adsorbate-free Mo(110), intact adsorbed H2O, coverage 0.89 × 10¹⁴ cm⁻² / r2SCAN on r2SCAN+rVV10 geometries (remark: at best metastable, as a reacted form is lower) / adsorbate-modified work function: 4.12 eV
missing oxygen atom in amorphous In-Ga-Zn oxide with In, Ga and Zn in the atomic ratio 5:1:6, averaged across samples, E<sub>F</sub> at the CBM, relative to half the O<sub>2</sub> energy / HISS (remark: a learned potential made the glass; not checked against measurements) / ΔE<sub>f</sub>(min) + ΔE<sub>m</sub>(long-range) for charge state +2: 4.00 eV